First-principles data

## Sr2PI(0001) surface (space group R-3m, no. 166)
DFT-r2SCAN results
surface energy: 0.35 J/m²

## CoGa2Al(011) surface (space group Cmcm, no. 63)
DFT-r2SCAN results
surface energy: 1.30 J/m²

## MnFe2B(121) surface (space group Pnma, no. 62)
DFT-r2SCAN results
surface energy: 2.68 J/m²

## Mg15BeO16(100) surface (space group F-43m, no. 216)
DFT (LDA) results
remark: perhaps lowered by a distortion
surface energy: 0.60 J/m²

## Zn3BeTe4(11-23) surface (space group R3m, no. 160)
r2SCAN+rVV10 results
surface energy: 0.56 J/m²

## NaNbTe2 (space group P63/mmc), (10-10) surface
DFT-r2SCAN results
surface energy: 0.45 J/m²

## Cr5B3(105) surface (space group I4/mcm, no. 140), non-spin-polarized
DFT-r2SCAN results
surface energy: 3.88 J/m²

## TaInAl2(111) surface (space group I4/mmm, no. 139)
DFT-r2SCAN results
surface energy: 1.45 J/m²

## GdGa18B5N24(001) surface (space group P1, no. 1)
DFT-r2SCAN results
surface energy: 1.30 J/m²

## TbFe4P12(100) surface (space group Im-3, no. 204), non-spin-polarized
DFT-r2SCAN results
surface energy: 1.43 J/m²

## CsPb26Se26Br (space group Fm-3m), (311) surface
DFT-r2SCAN results
surface energy: 0.35 J/m²

## Cs4ZnSe4(001) surface (space group P2_1/m, no. 11)
r2SCAN+rVV10 results
surface energy: 0.14 J/m²